Calculated properties

Crystal & Space group & System & Theory & Remark & Result \\
\hline
WO3(001) (monoclinic phase, bare surface) & - & etch step HF(g) → F (on 1 W) + H (on 1 O) (HF splitting its H-F bond, starting over W and O), 1.08 nm² surface cell & RPBE//r²SCAN+rVV10 & not checked against measurements; the product is barely a minimum & reaction energy (from the separated reactants to the product) 0.13 eV \\
NbAl3 & I4/mmm & Mg migration by the vacancy mechanism, on Al's site, paired with a vacancy of Al, rich limits set by the pure elements or spontaneous vacancies, ignoring other compounds & PBEsol on r²SCAN geometries & the same calculation in r2SCAN missed its lab check; diffusion in real samples may be far faster & activation energy of diffusion with equilibrium vacancies (Nb-rich) 2.74 eV; activation energy of diffusion with equilibrium vacancies (Al-rich) 3.31 eV \\
alpha-arsenic telluride & C2/m, no. 12 & Nb substituting for As (NbAs), Wyckoff letter i, multiplicity 4, first shell of 6 Te, mean neighbour distance 2.87 Å, atoms exchanged with the pure elements & rev-vdW-DF2 with HSE06 band edges & not checked against measurements & formation energy with Fermi level in mid gap -0.48 eV; most stable charge with Fermi level in mid gap 2 e \\
Si(100)-(2×1), with one H on each dimer atom & - & band of the Si-H stretch of SiH bonded to three Si (the 2nd highest in wavenumber of 3 such; 2 modes per cell) at the reacting site after the step Si-H* + Ir(acac)3 → Si-Ir(acac)2* + Hacac, 1.2 nm² cell & rev-vdW-DF2 & the product may have lower forms & harmonic wavenumber (intensity-weighted mean) 2138 cm-1 \\
reaction RuCp2* → Ru(cyclo[CCHCHCHCH])(Cp)* + H* on Ru(10-15) precovered with 11.8 H per nm² & - & surface cell area 1.69 nm² & harmonic transition-state theory on optB88-vdW//rev-vdW-DF2 & the same calculation in rev-vdW-DF2 missed its lab check on clean surfaces' barriers; may be too fast, as any rise to the separated fragments isn't counted & log10 of the reaction probability per collision from the gas (300 °C, if the layer doesn't block it) 0.0 \\
ZnInGaO4 & R3m & ordered model & DFT-PBEsol & - & on-site force constant of In (softest direction) 9.7 eV/Å² \\
S-adsorbed Rh(111) (θ = 5.4 S/nm², initially adsorbate-free surface) & - & 0.75 nm² surface cell & r²SCAN+rVV10 & from a provisional projection; r2SCAN+rVV10's magnetism here may be an artefact & mean S-Rh ICOHP (added S bonded to 3 Rh, in an fcc hollow) -3.34 eV; mean S-Rh bond order ICOBI (added S bonded to 3 Rh, in an fcc hollow) 0.57 \\
fluorinated m-ZrO2(-111) with 18.0 F/nm² & - & reaction Zr(SCH3)3* + F* → Zr vacancy + ZrF(SCH3)3(g) at a top Zr atom (originally bonded to 6 F; already out on the surface, 6.4 Å from its lattice site), for a reconstructed variant of the surface, lateral cell area 1.33 nm² & rev-vdW-DF2//r²SCAN+rVV10 & not checked against measurements; a state may be metastable; includes a rearrangement of the surface; the surface has many rebuilt forms, and lower ones may exist; the surface is metastable, as it has a lower form & desorption energy of the etch product 3.02 eV \\
CHCNH* → CHCN* + H* on η2-CuAl(001) (Al/Cu-terminated, axis convention b < c < a) & - & - & optB88-vdW//rev-vdW-DF2 & the same calculation in rev-vdW-DF2 missed its lab check & activation barrier from the adsorbed reactant 0.75 eV \\
4H-SiC & P63mc & F on C's site next to Sc on Si's site, 4H polytype, charge 0, on the C site with 4 Si at 1.89 Å and the Si site with 4 C at 1.89 to 1.90 Å, atom: F with 1 Si at 1.64 Å and 1 Sc at 2.01 Å, part of the defect & r²SCAN ΔSCF & such values missed their lab check, which had only other elements & core-level F 1s binding-energy shift (relative to F on C's site at charge +1) -0.63 eV; initial-state part of the F 1s shift (relative to F on C's site at charge +1) -0.88 eV; final-state (screening) part of the F 1s shift (relative to F on C's site at charge +1) 0.25 eV \\
alpha-quartz SiO2 & P3221 & B on Si's site next to S on O's site, charge +2, spin 1/2, about C1 symmetry, nucleus: S with 1 O at 1.58 Å and 1 Si at 2.36 Å, part of the defect and with the most spin & DD-PBE0 on HSE06 geometries & - & net spin on the atom (in its Voronoi cell) 0.746 electrons \\
gaseous TaCl4(StBu) & - & name: (tert-butanethiolato)tetrachlorotantalum & G0W0@ωB97X-D3(BJ)//ωB97X-D3(BJ) & not checked against measurements & binding energy of occupied level 7 (counted from the highest, with levels of like energy grouped) 12.6 eV; binding energy of occupied level 8 (counted from the highest, with levels of like energy grouped) 12.8 eV; binding energy of occupied level 9 (counted from the highest, with levels of like energy grouped) 13.2 eV; binding energy of occupied level 10 (counted from the highest, with levels of like energy grouped) 13.5 eV; binding energy of occupied level 11 (counted from the highest, with levels of like energy grouped) 13.6 eV; binding energy of occupied level 12 (counted from the highest, with levels of like energy grouped) 13.6 eV \\
the gas-phase dissociation MgCl(NEtMe)⁺ → Mg(NEtMe) + Cl⁺ & - & - & ωB97M-V//ωB97X-D3(BJ) & not checked against measurements & dissociation energy at 0 K 10.50 eV \\
La2Si2O7 (amorphous) & - & reaction Si-O + HCl → Si-Cl + H-O of one molecule with one Si-O bond, for cleavage of one typical Si–O bond of length 1.69 Å, Si center bound to 4 O, departing O bound to 2 Si and 1 La, angles at O of 90° and 135° to the bond & rev-vdW-DF2 on r²SCAN+rVV10 geometries & not checked against measurements; a learned potential made the glass; other bonds change too; the search is unsure in glasses with a metal; includes a lasting rearrangement of the glass & energy of the molecule beside the bond before it reacts (relative to the free gas and the empty glass) 3.21 eV \\
gallium nitride & - & defect pair of Mg substituting for Ga and As substituting for N (MgGa–AsN), lowest-energy structure taken separately for each charge & DD-r²SCAN & not checked against measurements & lowest principal value of the elastic dipole (positive if it expands the crystal) (charge 0) 14.9 eV; middle principal value of the elastic dipole (positive if it expands the crystal) (charge 0) 28.3 eV; highest principal value of the elastic dipole (positive if it expands the crystal) (charge 0) 28.3 eV \\
h-boron nitride & - & defect pair of a N vacancy and Si substituting for B (VN–SiB), at the measured lattice, charge +1, spin 1/2, about C2 symmetry, nucleus: N with 3 B at 1.42 to 1.47 Å, 1.42 Å from the atom with the most spin, mean of 2 alike & hybrid DFT (HSE06) & - & net p spin on the atom (in its PAW sphere) 0.003 electrons \\